DFT results

HSE06@PBE predicts that the (001) face of GaCl2 (space group No. 52) (14.2 Å thick film) has a CBM depth below vacuum of 2.9 eV.
DFT-PBEsol gives the (100) face of BaSeS3 (space group No. 11) (16.3 Å thick film) a CBM depth below vacuum of 3.7 eV.
PBE+D3(BJ) gives a freestanding sheet of SrSbSe2F (space group No. 129) (1 monolayer) a CBM depth below vacuum of 4.8 eV.
DFT-r2SCAN predicts that the (001) face of LiScO2 (space group No. 92) (8.2 Å thick film) has a CBM depth below vacuum of 1.3 eV.